Simulation summary

Within PBEsol, Mg₄SnGeO₈ (space group Cm) (remark: doubtful: the cell and its end members may not have kept one structure) is found to have an energy of mixing from Mg2GeO4 and Mg2SnO4 in the Cmc21 structure of 8.763 meV/atom.